GdO2SeSm (space group P3m1, No. 156) | HSE06 hybrid DFT (remark: 4f levels left out) | theoretical band gap E_g: 3.2 eV